Q: What does PET-OMat-S (machine-learned potential) give for Al2Cu2Nb2NiRh (space group P-4m2)?
A: The modulus of rigidity (Hill average) is 41.55 GPa, the aggregate Young's modulus Y (VRH) is 115.3 GPa, the elastic modulus C11 is 245.3 GPa, the elastic modulus C12 is 106.2 GPa, the elastic modulus C13 is 160.3 GPa and the elastic modulus C33 is 196.8 GPa.